Simulation summary

2H-tungsten diselenide in P6<sub>3</sub>/mmc, Ta–vacancy complex (Ta<sub>W</sub>–V<sub>Se</sub>), 2H polytype, at the measured lattice, charge -1, atom: Se with 2 W at 2.50 Å and 1 Ta at 2.54 Å, 2.5 Å from the defect / r2SCAN ΔSCF (remark: such values missed their lab check, which had only other elements) / Se 3d core-electron binding energy shift (ΔCEBE) relative to the pristine lattice -0.70 eV / Se 3d initial-state CLS vs. defect-free bulk -0.73 eV / final-state relaxation contribution to the Se 3d BE shift from the perfect-lattice value 0.03 eV
2H-molybdenum disulphide, Se–Ti complex (Se<sub>S</sub>–Ti<sub>Mo</sub>), 2H polytype, at the measured lattice, charge -2, atom: Se with 1 Ti at 2.52 Å, 2 Mo at 2.52 Å and 7 S at 3.18 to 3.22 Å, part of the defect / HSE06 ΔSCF on r2SCAN geometries (remark: such values missed their lab check, which had only other elements) / Se 3d core-level shift with respect to Se_S in the 0 charge state -1.31 eV